Computed values

With DFT-PBE, we obtain for the point defect Cd_Al (6-fold site) in trigonal Pt-Al compound Pt2Al3 [P-3m1] (1 of 18 replaced) a near-Fermi-level density of states (DOS, window half-width ≈ 0.4 eV) of 0.218 states/eV per atom.

Calculations on orthorhombic Pt2GeSi [Pmn2_1] with DFT-PBEsol yield a near-Fermi-level density of states (DOS, window half-width ≈ 0.4 eV) of 0.251 states/eV per atom.

Calculations on the point defect Al_V in trigonal molybdenum vanadium sulfide MoVS4 [P-3m1] (Al doping level: 25%) with AM05 yield a near-Fermi-level density of states (DOS, window half-width ≈ 0.4 eV) of 0.359 states/eV per atom, a spin polarization near the Fermi level of -2.07 %, a total magnetic moment per cell of 0.451 μ_B and a maximum atom-resolved spin moment of 0.137 μ_B.

With DFT (r2SCAN), we obtain for the point defect H_i^{0} in cubic Ti3Sb (supercell of 32 atoms) a near-Fermi-level density of states (DOS, window half-width ≈ 0.4 eV) of 1.353 states/eV per atom.

With revPBE, we obtain for orthorhombic calcium magnesium titanium oxide CaMgTi4O8 [Amm2] a near-Fermi-level density of states (DOS, window half-width ≈ 0.4 eV) of 0.436 states/eV per atom, a spin polarization near the Fermi level of 12.89 %, a maximum atom-resolved spin moment of 0.208 μ_B and a mixing energy relative to CaTi2O4 and MgTi2O4 in the Cmcm structure of 9.068 meV per atom.

Calculations on the point defect Fe_Pt in cubic Mg-Pt-Al compound Mg3Pt2Al [Fd-3m] (1 of 8 replaced) with DFT-PBEsol yield a near-Fermi-level density of states (DOS, window half-width ≈ 0.4 eV) of 0.406 states/eV per atom, a spin polarization near the Fermi level of -6.14 %, a total magnetic moment per cell of 1.505 μ_B and a maximum atom-resolved spin moment of 1.915 μ_B.

Calculations on orthorhombic W4Ge3Si5 [Amm2] with DFT (r2SCAN) yield a near-Fermi-level density of states (DOS, window half-width ≈ 0.4 eV) of 0.148 states/eV per atom.

With DFT (r2SCAN), we obtain for the point defect Pb_Al in cubic Laves phase yttrium dialuminide (1 of 16 replaced) a near-Fermi-level density of states (DOS, window half-width ≈ 0.4 eV) of 0.409 states/eV per atom.

Calculations on orthorhombic Ba-Ca-Al-Ga compound BaCaAl4Ga4 [Cmmm] with DFT (LDA) yield a near-Fermi-level density of states (DOS, window half-width ≈ 0.4 eV) of 0.311 states/eV per atom.

With DFT-PBEsol, we obtain for the point defect Fe_Ni in tetragonal Co-Ni-Sn compound CoNiSn4 [P4/mmm] (1 of 4 replaced) a near-Fermi-level density of states (DOS, window half-width ≈ 0.4 eV) of 0.485 states/eV per atom.

With GFN1-xTB (tight binding), we obtain for the point defect V_C^{0} in tetragonal Si2CGe [P-4m2] (supercell of 32 atoms) a near-Fermi-level density of states (DOS, window half-width ≈ 0.4 eV) of 0.271 states/eV per atom.

With AM05, we obtain for the point defect Au_Ru in trigonal zirconium ruthenium phosphide [P31m] (1 of 9 replaced) a near-Fermi-level density of states (DOS, window half-width ≈ 0.4 eV) of 0.530 states/eV per atom.

With optB88-vdW, we obtain for the point defect Ga_Al (site 1 of 4) in monoclinic Ti-Nb-Al compound Ti2NbAl9 [C2/m] (1 of 18 replaced) a near-Fermi-level density of states (DOS, window half-width ≈ 0.4 eV) of 0.360 states/eV per atom.

Calculations on Si4C [I-4m2] with DFT (LDA) yield a near-Fermi-level density of states (DOS, window half-width ≈ 0.4 eV) of 0.104 states/eV per atom.

With AM05, we obtain for orthorhombic titanium tantalum carbide TiTa3C4 [Pmmm] a near-Fermi-level density of states (DOS, window half-width ≈ 0.4 eV) of 0.309 states/eV per atom.

With RPBE, we obtain for Sr2RuSnO6 [I4/m] a near-Fermi-level density of states (DOS, window half-width ≈ 0.4 eV) of 0.316 states/eV per atom, a spin polarization near the Fermi level of -88.32 % and a maximum atom-resolved spin moment of 1.091 μ_B.

With r2SCAN+SOC, we obtain for NiAs-type nickel antimonide a near-Fermi-level density of states (DOS, window half-width ≈ 0.4 eV) of 0.486 states/eV per atom.

With r2SCAN+SOC, we obtain for monoclinic Ti-Nb-Mo compound TiNb2Mo4 [Cm] a near-Fermi-level density of states (DOS, window half-width ≈ 0.4 eV) of 0.788 states/eV per atom.

With DFT-PBE, we obtain for NiCu2Al3 [P2/m] a near-Fermi-level density of states (DOS, window half-width ≈ 0.4 eV) of 0.220 states/eV per atom.

Calculations on the point defect Bi_Ti (6-fold site) in trigonal Ti2NbCAs2 [P3m1] (1 of 8 replaced) with DFT-PBEsol yield a near-Fermi-level density of states (DOS, window half-width ≈ 0.4 eV) of 0.608 states/eV per atom.

With DFT-PBEsol, we obtain for the point defect N_i^{0} in hexagonal magnesium aluminum boride Mg2AlB6 [P6/mmm] (supercell of 36 atoms) a near-Fermi-level density of states (DOS, window half-width ≈ 0.4 eV) of 0.145 states/eV per atom.

With DFT-PBE, we obtain for the point defect V_Hf^{0} in rhombohedral HfNbCN [R3m] (supercell of 28 atoms) a near-Fermi-level density of states (DOS, window half-width ≈ 0.4 eV) of 0.266 states/eV per atom.

Calculations on monoclinic hafnium zirconium niobium sulfide Hf2ZrNb2S10 [Cm] with r2SCAN+D3(BJ) yield a near-Fermi-level density of states (DOS, window half-width ≈ 0.4 eV) of 0.299 states/eV per atom.

Calculations on the point defect V_Si^{0} (site 1 of 7) in monoclinic Sn2GeSi7 [Cm] (supercell of 30 atoms) with DFT-PBEsol (remark: doubtful: a label or description may not fit the structure that was computed) yield a near-Fermi-level density of states (DOS, window half-width ≈ 0.4 eV) of 0.229 states/eV per atom.